DFT results

CsKGeF₆ [P3m1, trigonal] by r2SCAN+D3(BJ) (remark: doubtful: it includes the strain energy of another functional's geometry) → energy of mixing from K2GeF6 and Cs2GeF6 in the P-3 structure 24.02 meV/atom